Computed values

Formula, Space group, Theory, Bulk modulus B [GPa]
niobium ruthenium oxide NbRu3O8, C2/m, SevenNet-l3i5 (machine-learned potential), 248
BSeS, P-1, r²SCAN+D3(BJ), 15
Co-Pt-Ni compound Co2Pt2Ni3, C2/m, EAM (force field), 203
LiAg2SbSe4, I-42m, PET-OMAD-S+D3(BJ) (machine-learned potential), 41